Task: estimate the GGA-PBEsol result for MoAu4 (I4/m).
Answer: theoretical electronic band gap 0.0 eV

Task: estimate the HISS result for PdNi2Si2 (P4/mbm).
Answer: N(E) within ~0.4 eV of E_F 0.104 states/eV per atom